DFT results

Crystal, Case, Functional, Remark, Effective coordination number (ECN) of F, Mean bond length around F [Å]
tetragonal (P42/nmc) ZrO2 with N on 1.56% of the anion sites and F on 1.56% of the anion sites, "supercell of Zr32O62NF, σij = 0 for all components", r²SCAN+rVV10, -, 3.2, 2.286
tetragonal (P42/nmc) HfO2 with Al on 3.12% of the cation sites and F on 1.56% of the anion sites, "stress-free, one quasi-random Hf31AlO63F cell", r²SCAN+rVV10, "the tetragonal cell is distorted, and is tetragonal only on average; the atoms moved further after the cell was relaxed, which leaves some stress", 1.2, 1.887
"Y,F-codoped polar orthorhombic ZrO2 (Pca2₁) with Y on 3.12% of cation sites and F on 1.56% of anion sites", "σ = 0, single SQS configuration, Zr31YO63F", r²SCAN+rVV10, -, 3.0, 2.218
monoclinic (P21/c) HfO2 where Al occupies 6.25% of the cation sites and F occupies 3.12% of the anion sites, "σ = 0, single SQS configuration, Hf30Al2O62F2", r²SCAN+rVV10, -, 2.6, 2.126
monoclinic (P21/c) HfO2 with La on 6.25% of the cation sites and F on 3.12% of the anion sites, "stress-free, one quasi-random Hf30La2O62F2 cell", r²SCAN+rVV10, -, 2.7, 2.211
monoclinic (P21/c) ZrO2 where Ga occupies 6.25% of the cation sites and F occupies 3.12% of the anion sites, "σ = 0, single SQS configuration, Zr30Ga2O62F2", r²SCAN+rVV10, -, 3.0, 2.233
"(La, F)-codoped ZrO2 in the antipolar Pbca structure (12.5% cation and 6.25% anion substitution, respectively)", "σ = 0, single SQS configuration, Zr28La4O60F4", r²SCAN+rVV10, -, 2.7, 2.248
"Y,F-codoped polar orthorhombic HfO2 (Pca2₁) with Y on 3.12% of cation sites and F on 1.56% of anion sites", "σ = 0, single SQS configuration, Hf31YO63F", r²SCAN+rVV10, -, 3.0, 2.200
monoclinic (P21/c) ZrO2 where Gd occupies 3.12% of the cation sites and F occupies 1.56% of the anion sites, "σ = 0, single SQS configuration, Zr31GdO63F", r²SCAN+rVV10, -, 2.9, 2.206
"(Sc, F)-codoped ZrO2 in the antipolar Pbca structure (6.25% cation and 3.12% anion substitution, respectively)", "σ = 0, single SQS configuration, Zr30Sc2O62F2", r²SCAN+rVV10, -, 2.9, 2.217
monoclinic (P21/c) HfO2 with N on 3.12% of the anion sites and F on 3.12% of the anion sites, "supercell of Hf32O60N2F2, σij = 0 for all components", r²SCAN+rVV10, -, 2.9, 2.206
monoclinic (P21/c) ZrO2 with Ga on 3.12% of the cation sites and F on 1.56% of the anion sites, "stress-free, one quasi-random Zr31GaO63F cell", r²SCAN+rVV10, -, 3.0, 2.240
tetragonal P42/nmc HfO2 co-doped with Sc on 12.5% of cation sites and F on 6.25% of anion sites, "σ = 0, single SQS configuration, Hf28Sc4O60F4", r²SCAN+rVV10, "the tetragonal cell is distorted, and is tetragonal only on average", 2.5, 2.160
"(Al, F)-codoped ZrO2 in the antipolar Pbca structure (6.25% cation and 3.12% anion substitution, respectively)", "σ = 0, single SQS configuration, Zr30Al2O62F2", r²SCAN+rVV10, -, 1.6, 1.979